Calculated properties

(001)-oriented orthorhombic FeCo2 surface (No. 63), 6.1 Å thick film | EAM (force field) | surface energy: 1.8 J/m2
cubic Al4AsP3 (No. 215) | WC (remark: doubtful: it includes the strain energy of another functional's geometry) | energy of mixing from AlP and AlAs in the F-43m structure: 5.052 meV/atom
Cd5S3SeTe (R3m), (11-20) surface, 8.5 Å film | GGA-PBEsol | calculated band gap: 1.4 eV
Bi5SbTe3Se6, sheet | r²SCAN | energy of mixing from Bi5SbTe9 and Bi5SbSe9 as such sheets: 22.18 meV/atom